| Formula | Space group | System | Theory | Remark | Result |
|---|---|---|---|---|---|
| AuCu6Sn5 | P-6m2 | neutral Au-on-Sn antisite (site 3 of 3), 36-atom cell | HSE06 | - | DOS within ~0.4 eV of E_F 0.305 states/eV per atom |
| tetragonal Rb5AuO2Te | P4/mmm | - | OFR2 | - | cell volume per atom 33.0 A^3/atom |
| tetragonal Mg3Pt12Bi | P4/mmm | Va(Pt)⁰ defect (site 5 of 5), 32-atom cell | r²SCAN | - | DOS within ~0.4 eV of E_F 0.641 states/eV per atom |
| Sr4IrO6 | R-3c | H substituting for O, 1 in 24 | PBE0 | - | calculated highest occupied to lowest unoccupied eigenvalue gap 2.115 eV; total spin moment m_s of the cell 3 μ_B; highest spin moment of any atom 0.582 μ_B |
| tetragonal Mn3Fe4 | I4/mmm | (001) facet, 9.8 Å film | GGA-PBEsol | - | total magnetic moment per atom 2.27 μ_B/atom |
| orthorhombic MgLa3Al | Cmcm | (001) facet, 5.4 Å film | GGA-PBEsol | - | DOS within ~0.2 eV of E_F 1.148 states/eV per atom |
| hexagonal Zr3NiIrPdAl3 | P-6 | - | TM | doubtful: it includes the strain energy of another functional's geometry | formation energy referenced to the P-62m phases of Zr3Ir2PdAl3 and Zr3Ni2PdAl3 -6.185 meV atom⁻¹ |
| orthorhombic ScZr5Rh6 | Cmmm | - | GGA-PBEsol | - | cell volume per atom 17.1 A^3/atom |
| tetragonal LaCuZnGa2 | I-4m2 | - | LDA | - | DOS within ~0.2 eV of E_F 0.411 states/eV per atom |
| rhombohedral KUF6 | R-3 | (11-20) facet, 7.7 Å film | GGA-PBEsol | - | calculated bandgap energy 0.79 eV |
| monoclinic CaBiS2Br | C2/m | O(S) defect (4-fold site), 1 in 12 | HSE06 | - | calculated widest gap in the density of states around E_F 2.653 eV; calculated highest occupied to lowest unoccupied eigenvalue gap 2.653 eV |
| rhombohedral Ir2Ni3 | R-3m | - | GGA-PBEsol | - | cell volume per atom 12.1 A^3/atom |
| Ba4Sn3O10 | I4/mmm | Pb substituting for Sn (site 2 of 2), 1 in 6 | CAM-B3LYP | - | calculated widest gap in the density of states around E_F 5.552 eV; calculated highest occupied to lowest unoccupied eigenvalue gap 5.552 eV |
| orthorhombic Y2SSe2 | Cmcm | He(i)⁰ defect, 30-atom cell, from the pure elements | PET-OMat-S (machine-learned potential) | - | E_f 0.47 eV |
| Hf2Zr2NbN5 | I4mm | P substituting for N (next to 4 Hf and 2 Zr), 1 in 25 | r²SCAN | - | unit cell dimension a 3.217 Å; unit-cell edge length c 22.94 Å; average distance from the impurity site to the 6 nearest atoms 2.434 Å; relative variation of the volume per atom 2.178 % |
| BeS | P42/mnm | - | GGA-PBEsol | - | median optical transition energy 7.194 eV |
| tetragonal FrRb3Se2 | P-4m2 | Va(Rb)⁰ defect (site 1 of 3), 24-atom cell | r²SCAN | - | total spin moment m_s of the cell 0.997 μ_B; highest spin moment of any atom 0.151 μ_B |
| ZrIn3 | - | (100) film, about 11 Å thick, with Al for the outermost In | HSE06 | - | DOS within ~0.2 eV of E_F 0.485 states/eV per atom |
| TaTi2Fe | Ama2 | - | HSE06 | doubtful: the cells may differ in a second way, such as a distortion that only some of them made, so their differences needn't come from the stated change | formation energy referenced to the Pm-3n phases of Ta3Fe and Ti3Fe -72.79 meV atom⁻¹ |
| MgSn3 | I4/mmm | Bi substituting for Sn (site 2 of 2), 1 in 24 | r²SCAN | - | substitutional energy 0.10 eV |
| antiperovskite Ba3SnO | Pm-3m | N(O) defect, 1 in 8 | GAM | doubtful | substitutional energy 4.32 eV |
| hexagonal Y3PtPd2In3 | P-62m | (10-10) facet, 6.6 Å film | GGA-PBEsol | - | work function Φ 3.22 eV |
| TiRuSi | Pnma | (100) surface, 12.1 Å film | MS0 | - | work function Φ 4.61 eV |
| monoclinic Ti3Mo2C5 | C2/m | - | r²SCAN | - | average distance from Mo to its 6 nearest neighbors 2.174 Å |
| Cu3Au-type MnPt3 | - | Ga(Mn) defect, 1 in 8 | PBEsol+DMFT | - | maximum long-time d-shell magnetic moment in the paramagnetic phase 3.956 μ_B; maximum instantaneous local moment of a d shell 4.062 μ_B |
| Cu2ZnBr4 | I-42m | - | MACE-MPA-0 (machine-learned potential) | - | cell volume per atom 27.1 A^3/atom |
| D022 Pd3In | - | Re(In) defect, 1 in 8 | GGA-PBEsol | - | DOS within ~0.4 eV of E_F 0.606 states/eV per atom |
| monoclinic Zr7SnNb2C4N6 | Cm | middle pair | HSE06 | doubtful: it includes the strain energy of another functional's geometry | binding energy E_b of the defect pair (negative for attraction) -0.236 eV |
| monoclinic Ti5FeN6 | C2/m | - | r²SCAN | not the ground state | DOS within ~0.4 eV of E_F 0.386 states/eV per atom; spin polarisation near the Fermi level -11.38 %; highest spin moment of any atom 3.402 μ_B |
| monoclinic Hf7TiC8 | C2/m | - | HSE06 | - | formation energy -1.03 eV atom⁻¹ |
| monoclinic Ba4AsSe2 | P21/m | - | r²SCAN | - | DOS within ~0.4 eV of E_F 0.545 states/eV per atom |
| monoclinic AuTlBr4 | C2/m | two-dimensional crystal, 4 layers | r2SCAN+rVV10 | - | energy of cleavage 0.23 J/m2 |